DFT results

Compound & Space group & Method & States at the Fermi level [per eV per atom] \\
\hline
MnNbTe$_{5}$ & Cmcm, orthorhombic & r²SCAN+rVV10 & 0.22 \\
Zr$_{2}$Zn$_{3}$ & Cmcm, orthorhombic & r²SCAN & 0.69 \\